Simulation summary

tetragonal Mo2Co in I4/mcm, no. 140 by HSE (remark: without LO-TO splitting) → maximum zone-center phonon frequency (no LO-TO splitting) 364 1/cm
monoclinic Ag2Ga2S3Te in C2, no. 5 by HSE (remark: without LO-TO splitting) → maximum zone-center phonon frequency (no LO-TO splitting) 346 1/cm
Hf4VMo3Ga4 in I-42m by PET-OMat-S (machine-learned potential) → ΔHf -0.34 eV/atom
tetragonal MgZnS2 in I-42d, no. 122, +3% [110] uniaxial strain by GGA-PBEsol (remark: without LO-TO splitting) → maximum zone-center phonon frequency (no LO-TO splitting) 342 1/cm
orthorhombic Ca3GeF2 in Cmcm, no. 63 by HSE → calculated minimum vertical band gap 1.445 eV, Hill-averaged shear modulus GH 26.71 GPa, Young's modulus (Voigt–Reuss–Hill average) 66.81 GPa, Poisson's ratio (Voigt–Reuss–Hill average) 0.250, longitudinal sound velocity vl (polycrystalline) 5.226 km s⁻¹, polycrystalline transverse sound velocity 3.016 km s⁻¹
Nb2PtNi in P4/mmm by PET-OMat-S (machine-learned potential) → Hill-averaged shear modulus GH 88.27 GPa, Young's modulus (Voigt–Reuss–Hill average) 230.9 GPa, single-crystal elastic constant C11 259.1 GPa, single-crystal elastic constant C12 196.6 GPa, single-crystal elastic constant C13 138.1 GPa, single-crystal elastic constant C33 341.6 GPa
tetragonal NbRuPt2 in P4/mmm, no. 123 by GGA-PBEsol → orientation-averaged ρλ product 10.21 10⁻¹⁶ Ω m², resistivity–mean free path product in the basal plane 12.71 10⁻¹⁶ Ω m², c-axis resistivity scaling figure of merit (ρ0λ) 7.329 10⁻¹⁶ Ω m², Poisson's ratio (Voigt–Reuss–Hill average) 0.273, longitudinal sound velocity vl (polycrystalline) 5.570 km s⁻¹, polycrystalline transverse sound velocity 3.112 km s⁻¹
Ta2CO in P3m1, on the lattice of Ta2CN by r²SCAN → DOS within ~0.2 eV of EF 0.148 states/eV per atom, Drude plasma energy ħω_p averaged over directions 2.640 eV, ωp (basal plane) 3.006 eV, free-carrier plasma energy in the c direction 1.685 eV, orientation-averaged ρλ product 41.88 10⁻¹⁶ Ω m², resistivity–mean free path product in the basal plane 33.30 10⁻¹⁶ Ω m²
rhombohedral LaHfAs2 in R-3m, no. 166 by rev-vdW-DF2 → volume per atom 24.0 Å³ per atom
tetragonal FeSi2 by MS2 → DOS within ~0.2 eV of EF 0.384 states/eV per atom, mean Fermi velocity ⟨vF⟩ 2.685 10⁵ m/s
rhombohedral InAl3AsSb3 in R3m, no. 160 by M06-HF → calculated minimum vertical band gap 4.306 eV
orthorhombic TaW3 in Immm, no. 71 by rev-vdW-DF2 → ΔHf -0.09 eV/atom
monoclinic Na3GaP2O8 in C2/m, no. 12 by r²SCAN+D3(BJ)-ATM → harmonic average of the effective mass of holes over crystal directions 1.878 mₑ
tetragonal HfZn in P4/mmm, no. 123 by GGA-PBEsol → calculated band-gap energy 0.00 eV
rhombohedral Lu2C3N6 in R32, no. 155, (10-10) in-plane biaxial strain of +1.5% by PET-MAD-S 1.6 (machine-learned potential) → strain energy 3.260 meV/atom, mean in-plane stress (negative in compression) 2.190 GPa
tetragonal Hf4PtPd in P4/mmm, no. 123, -1.2% [001] uniaxial strain by r²SCAN → DOS within ~0.2 eV of EF 0.518 states/eV per atom, strain energy 0.820 meV/atom, longitudinal stress in uniaxial tension (+) or compression (−) -1.132 GPa